formula  symmetry  case  theory  remark  result  lab value
HfMoN2  P-6m2  -0.8% uniaxial strain along [1-100]  DFT (LDA)  -  density of states within about 0.2 eV of the Fermi energy 0.422 states/eV per atom  -
CHf2Se2  I4/mmm, No. 139  -  r2SCAN+D3(BJ)  doubtful  density of states within about 0.2 eV of the Fermi energy 0.061 states/eV per atom  -
InFe2GaO6  P-3m1  no spin  DFT (LDA)  -  density of states within about 0.2 eV of the Fermi energy 0.921 states/eV per atom  -
CGeSi2  Cm, No. 8  -  DFT (PBE)  -  density of states within about 0.2 eV of the Fermi energy 0.122 states/eV per atom  -
ZrAl  P4/mmm  +1.6% uniaxial strain along [001]  DFT (r2SCAN)  -  density of states within about 0.2 eV of the Fermi energy 0.675 states/eV per atom; mean carrier speed at the Fermi energy 5.292 10⁵ m/s; energy difference ΔE with respect to the unstrained lattice 1.562 meV atom⁻¹; applied uniaxial stress (σ > 0 for tension) 1.483 GPa  -
face-centered cubic Au  -  -  DFT (PBEsol)  -  density of states within about 0.2 eV of the Fermi energy 0.285 states/eV per atom; mean carrier speed at the Fermi energy 13.35 10⁵ m/s; Voigt–Reuss–Hill shear modulus 25.37 GPa; modulus of elasticity (Hill average) 72.58 GPa; elastic constant C11 192.8 GPa; elastic constant C12 164.7 GPa  shear modulus 28 GPa (hard), Young's modulus 78 GPa (isotropic), C11 192.9 GPa (single crystal), C12 163.1 GPa (fcc, 300 K)
W2N  I41/amd  -  rev-vdW-DF2  -  density of states within about 0.2 eV of the Fermi energy 0.557 states/eV per atom  -
Bi3Sn3Th2  R-3m, No. 166  +1.5% uniaxial strain along [0001]  DFT (PBEsol)  doubtful  density of states within about 0.2 eV of the Fermi energy 0.675 states/eV per atom  -